According to r²SCAN+rVV10, an unsupported 6-cation-layer ZrO2 (101) slab cleaved from the tetragonal P42/nmc phase (indexed on a 3.6 × 3.6 × 5.2 Å cell, bare, doped with 1 Ti for Zr per 45 Å² cell, dopants in the second cation layer) (remark: this method missed its lab check) has a dopant segregation energy from the center of the film (negative when segregation is favored) of -0.106 eV per Ti.
At the r²SCAN on r²SCAN+rVV10 geometries level, a free-standing (100) film of 6 cation layers cut from polar orthorhombic (Pca21) HfO2 (polar axis c, 1×2 cell, bare, doped with 1 Ti for Hf per 51 Å² cell, dopants in the outermost cation layer) (remark: the same calculation in r2SCAN+rVV10 missed its lab check; the doped film is only metastable with the dopants in the middle) shows a dopant segregation energy from the center of the film (negative when segregation is favored) of -0.742 eV per Ti.
At the PBEsol on r²SCAN+rVV10 geometries level, an unsupported 6-cation-layer Hf0.5Zr0.5O2 (101) slab cleaved from the tetragonal P42/nmc phase (indexed on a 3.6 × 3.6 × 5.2 Å cell, Hf and Zr in alternate planes, bare, doped with 1 Ti for Hf per 45 Å² cell, dopants in the second cation layer) (remark: the same calculation in r2SCAN+rVV10 missed its lab check) shows a dopant segregation energy from the center of the film (negative when segregation is favored) of -0.088 eV per Ti.